Calculated properties

1. Ba2TiSnO6 (space group Fm-3m): vdW-DF2 alloy formation enthalpy from the Pm-3m parent compounds BaTiO3 and BaSnO3 -10.02 meV/atom